compound, space group, functional, result
Ni₃CdSnS₂, "R3̄m, No. 166", r²SCAN, transport spin polarisation Pt (negative for minority spin) 0.0 %
Zr₄PSCl₄, "P3̄m1, No. 164", r²SCAN, transport spin polarisation Pt (negative for minority spin) 0.0 %; ωp (maximum over directions) 5.49 eV; electron mean free path–resistivity product λρ_0 19.8 10⁻¹⁶ Ω m²; ρλ along the best axis 13.2 10⁻¹⁶ Ω m²; root mean square Fermi velocity 7.85 10⁵ m/s